{"compound": "monoclinic W2NbMoGe2Si6", "space_group": "Pm, monoclinic", "method": "PET-MAD-S 1.6 (machine-learned potential)", "G_Hill [GPa]": 156.7, "aggregate Young's modulus Y (VRH) [GPa]": 363.5, "Γ-point frequency of the computational cell's topmost phonon branch [1/cm]": 417.4, "formation energy referenced to the Pm phases of WMoGeSi3 and WNbGeSi3 [meV atom⁻¹]": 5.645}
{"compound": "cubic Ag4SO", "space_group": "P-43m, cubic", "method": "MACE-MPA-0 (machine-learned potential)", "G_Hill [GPa]": 5.19, "aggregate Young's modulus Y (VRH) [GPa]": 15.10, "elastic modulus C11 [GPa]": 58.86, "elastic modulus C12 [GPa]": 51.76, "elastic modulus C44 [GPa]": 6.70, "Poisson's ratio (Hill)": 0.454}
{"compound": "rhombohedral YScAl2N4", "space_group": "R-3m, rhombohedral", "method": "MACE-MPA-0+D3(BJ) (machine-learned potential)", "G_Hill [GPa]": 133.3, "aggregate Young's modulus Y (VRH) [GPa]": 333.8, "elastic modulus C11 [GPa]": 413.0, "elastic modulus C12 [GPa]": 150.0, "elastic modulus C13 [GPa]": 97.64, "elastic modulus C33 [GPa]": 501.1}
{"compound": "BaSnHfZrO6", "space_group": "Fmm2", "method": "MACE-MPA-0+D3(BJ) (machine-learned potential)", "G_Hill [GPa]": 62.84, "aggregate Young's modulus Y (VRH) [GPa]": 164.8, "Γ-point frequency of the computational cell's topmost phonon branch [1/cm]": 765.6, "formation energy referenced to the Pmm2 phases of BaSnZr2O6 and BaSnHf2O6 [meV atom⁻¹]": 0.341, "Poisson's ratio (Hill)": 0.312, "longitudinal wave velocity of the polycrystalline aggregate [km/s]": 5.746}
{"compound": "Y2HfB6", "space_group": "R-3m", "method": "PET-OMAD-S (machine-learned potential)", "G_Hill [GPa]": 170.4, "aggregate Young's modulus Y (VRH) [GPa]": 388.8, "Γ-point frequency of the computational cell's topmost phonon branch [1/cm]": 708.9, "formation energy referenced to the P6/mmm phases of YB2 and HfB2 [meV atom⁻¹]": 16.84, "Poisson's ratio (Hill)": 0.141, "longitudinal wave velocity of the polycrystalline aggregate [km/s]": 7.616}
{"compound": "rhombohedral TiIn3O6", "space_group": "R3, rhombohedral", "method": "SevenNet-0 (machine-learned potential)", "G_Hill [GPa]": 44.12, "aggregate Young's modulus Y (VRH) [GPa]": 119.0, "Γ-point frequency of the computational cell's topmost phonon branch [1/cm]": 505.7, "formation energy referenced to the R-3c phases of In2O3 and Ti2O3 [meV atom⁻¹]": 11.27}
{"compound": "orthorhombic ZrTi2N3", "space_group": "Immm, orthorhombic", "method": "PET-OMat-S (machine-learned potential)", "G_Hill [GPa]": 135.9, "aggregate Young's modulus Y (VRH) [GPa]": 344.6, "Poisson's ratio (Hill)": 0.268, "longitudinal wave velocity of the polycrystalline aggregate [km/s]": 8.447, "polycrystalline shear wave velocity [km/s]": 4.757, "elastic-constant Debye temperature TD [K]": 718.4}
{"compound": "tetragonal HfZrGe2O8", "space_group": "P422, tetragonal", "method": "MACE-MPA-0 (machine-learned potential)", "G_Hill [GPa]": 74.99, "aggregate Young's modulus Y (VRH) [GPa]": 202.3, "elastic modulus C11 [GPa]": 315.7, "elastic modulus C12 [GPa]": 202.6, "elastic modulus C13 [GPa]": 131.1, "elastic modulus C33 [GPa]": 452.1}